Calculated properties

[r2SCAN] PdPtNi₂V₂ (Pmm2), (100) plane strained biaxially by -1% (remark: without LO-TO splitting): ω_max(Γ) = 283 cm-1
[r2SCAN] Al₂Mo (P2/m), at the lattice parameters of TiAl₂: N(E) within ~0.2 eV of EF = 0.713 states/eV per atom, direction-averaged Drude plasma frequency = 4.251 eV, mean ρ0 × λ over crystal directions = 11.84 10⁻¹⁶ Ω m²
[r2SCAN] SnSi₃CGe₃ (Pm): N(E) within ~0.4 eV of EF = 0.117 states/eV per atom, ω_max(Γ) of the simulation cell = 611.5 cm-1
[HSE06] Ca4B2O6BrCl (P3m1): electron band mass = 0.51 m₀
[optB88-vdW] Mg₃CaTe₄ (Pm3̄m): atomic volume = 29 Å^3/atom
[MS-PBEl] AlCoIrTi (F4̄3m), under 12 GPa pressure: total magnetic moment per atom = 0.2 Bohr magnetons per atom
[PBEsol+D3(BJ)+U] SrZnO₂ (strontium zinc oxide) (R3̄m) (remark: without LO-TO splitting): ω_max(Γ) = 767 cm-1
[PBEsol] Ga₂Mo₃HfC₂ (P3m1): atomic volume = 14 Å^3/atom
[r2SCAN] NiCuV (P6̄m2): atomic volume = 12 Å^3/atom
[HSE06] BaPdZn2 (R-3m), +2.4% biaxial strain in the (0001) plane: N(E) within ~0.2 eV of EF = 0.476 states/eV per atom, average Fermi velocity = 6.174 10⁵ m/s, energy relative to the unstrained structure = 10.93 meV/atom, average in-plane normal stress (+ tensile, − compressive) = 2.922 GPa
[PBEsol] BaCu2B2 (I4/mmm): elastic constant C33 = 123.5 GPa, elastic constant C44 = 35.25 GPa, direction-averaged Drude plasma frequency = 5.470 eV, in-plane Drude plasma frequency = 6.019 eV, unscreened plasma frequency along c = 4.161 eV, mean ρ0 × λ over crystal directions = 12.42 10⁻¹⁶ Ω m²
[rev-vdW-DF2] TiHf₂Te₆ (C2/m): N(E) within ~0.2 eV of EF = 0.327 states/eV per atom